r2SCAN+rVV10 run on trigonal rubidium plutonium tin iodide (RbPuSnI6) in P312, no. 149 finished: dNN(Pu–I) = 3.10 Å, dNN(Sn–I) = 3.16 Å, dNN(Rb–I) = 3.59 Å